Calculated properties

MgPd6Au2 (P42/mnm) was studied in DFT (r2SCAN), where its CIELAB lightness L* equals 83, its a* coordinate in CIELAB color space equals 0.00, its colour coordinate b* equals 6 and its CIELAB chroma C* equals 6. potassium mercury fluoride (K6HgF8) (R-3, rhombohedral) was studied in r2SCAN + spin-orbit coupling, where its r2SCAN+SOC band gap equals 3.93 eV. Within r2SCAN+rVV10, lithium scandium bromide (LiSc3Br8) (R-3m, rhombohedral) is found to have a V/N of 26.7 Å3/atom. zinc aluminum boride (ZnAl2B28) (P1, triclinic) was studied in DFT (r2SCAN), where its dNN(B–B) equals 1.72 Å, its shortest Al–B bond length equals 2.05 Å and its shortest Zn–B bond length equals 2.17 Å. Within DFT (r2SCAN), Hf4C2SbS (P-6m2, hexagonal) is found to have a plasma energy of 3.91 eV, an rms electron group velocity at EF of 5.28 ×10⁵ m/s, a ρ·λ of 18.3 ×10⁻¹⁶ Ω m², a minimum plasma frequency of 2.18 eV, a maximum plasma frequency of 4.54 eV and a figure of merit ρλ along the optimal transport axis of 13.6 ×10⁻¹⁶ Ω m². Within r2SCAN+rVV10 shifted to the HSE06 gap, RbKPaBr6 (P-31c) is found to have an absorption threshold for vertical transitions at α = 1 μm⁻¹ of 4.78 eV, a calculated onset energy in excess of the band gap Eg of 1.37 eV, an absorption threshold for vertical transitions at α = 10 μm⁻¹ of 5.86 eV, a direct contribution to the absorption coefficient at 589 nm of 0.00 per μm and an ideal solar cell efficiency for a 0.5 μm thick absorber with direct absorption only of 0.1 %. Cs2PoI4 (I4/mmm, tetragonal) was studied in r2SCAN+rVV10, where its shortest Po–I bond length equals 3.05 Å and its shortest Cs–I bond length equals 3.89 Å. Within r2SCAN+U+rVV10, KTlMnCl4 (P21/m) is found to have a shortest Mn–Cl bond length of 2.34 Å, a shortest K–Cl bond length of 3.12 Å and a shortest Tl–Cl bond length of 3.17 Å. intermetallic Ca3Pd2Ga2 (Pbcm, orthorhombic) was studied in DFT (r2SCAN), where its E_form equals -0.74 eV/atom. intermetallic Ba2LaCu6 (P6/mmm, hexagonal) was studied in DFT (r2SCAN), where its interband ε2 at 0.5 eV equals 38, its interband ε2 at 0.75 eV equals 29, its interband ε2 at 1 eV equals 32, its interband ε2 at 1.25 eV equals 28, its interband ε2 at 1.5 eV equals 19 and its interband ε2 at 2 eV equals 10. YFeNiSi2 (I-4m2) was studied in DFT (r2SCAN), where its shortest Fe–Si bond length equals 2.30 Å, its shortest Ni–Si bond length equals 2.30 Å and its shortest Y–Si bond length equals 3.07 Å. Within DFT (r2SCAN), intermetallic Pt8Cu2In (C2/m, monoclinic) is found to have a reflectivity at 450 nm of 63 %, a reflectivity at 550 nm of 68 %, a reflectivity at 633 nm of 70 % and a reflectivity at 650 nm of 70 %.